DFT results

compound & case & functional & remark & energy relative to the polar phase [meV per 4-atom cell] \\
\hline
monolayer GeSe (SnS type) & at +2% biaxial strain, in a form that is relaxed from a start with the two planes slid opposite ways, and the metals close together between the chalcogens, on the polar form's lattice & PBEsol & not checked against measurements; the gap closes, so it's sensitive to the k-mesh & 120.01 \\
SnS-type SnSiSSe monolayer with Si and Se on top and Sn and S on the bottom & nonpolar reference, at the polar phase's lattice & PBEsol & not checked against measurements & 73.21 \\